formula  system  theory  remark  electronic energy of reaction [eV]  reaction Gibbs energy at 200 °C with all gaseous species at partial pressures of 1 bar [eV]  reaction Gibbs energy at 300 °C with all gaseous species at partial pressures of 1 bar [eV]  reaction Gibbs energy at 400 °C with all gaseous species at partial pressures of 1 bar [eV]
reaction 2 RuCl4(g) + 7/2 Si2H6(g) → Ru2Si3(s) + 4 SiCl2(g) + 21/2 H2(g)  -  r2SCAN+rVV10//rev-vdW-DF2  this method missed its lab check, putting depositions too far uphill  -7.48  -12.80  -13.79  -14.79
reaction Ni(iPr-dad)2(g) + 2 SiH3Cl(g) → NiSi(s) + 10/3 CH3CHCH2(g) + SiCl2(g) + 2 CH3CN(g) + 2 HCN(g) + 5 H2(g)  iPr-dad: 1,4-diisopropyl-1,4-diazabutadiene  r2SCAN+rVV10//rev-vdW-DF2  this method missed its lab check, putting depositions too far uphill  8.03  -0.89  -2.51  -4.13
reaction IrCp(CO)2(g) + 23/2 O3(g) → Ir(s) + 5 CO2(g) + 2 CO(g) + H2(g) + 23/2 O2(g) + 3/2 H2O(g)  -  r2SCAN+rVV10//rev-vdW-DF2  this method missed its lab check, putting depositions too far uphill  -43.18  -48.92  -50.11  -51.28
Ru(s) formation from RuCl4(g) and 4 SiH(CH3)3(g) with 4 SiCl(CH3)3(g) and 2 H2(g) as by-products  -  r2SCAN+rVV10//rev-vdW-DF2  this method missed its lab check, putting depositions too far uphill  -6.16  -6.49  -6.55  -6.62
reaction 3 RuSi(s) + RuH2(PF3)4(g) → 4 RuP(s) + 3 SiF4(g) + H2(g)  -  rev-vdW-DF2  this method missed its lab check, putting depositions too far uphill  -8.79  -10.85  -11.24  -11.63
reaction Co(CO)3(NO)(g) + 2 SiH4(g) → CoSi2(s) + 3 CO(g) + 3/2 H2(g) + NH3(g) + H2O(g)  -  rev-vdW-DF2  this method missed its lab check, putting depositions too far uphill  -2.14  -4.03  -4.46  -4.89
the reaction TiI4(g) + 4 SiH2I2(g) → TiSi2(s) + 2 SiI2(g) + 8 HI(g)  -  rev-vdW-DF2  this method missed its lab check, putting depositions too far uphill  7.57  4.09  3.46  2.82
the reaction Rh(acac)(cod)(g) + 25/2 H2(g) → Rh(s) + 2 CO(g) + 11 CH4(g)  acac: acetylacetonate, cod: 1,5-cyclooctadiene  optB88-vdW//rev-vdW-DF2  this method missed its lab check, putting depositions too far uphill  -8.07  -7.54  -7.74  -7.89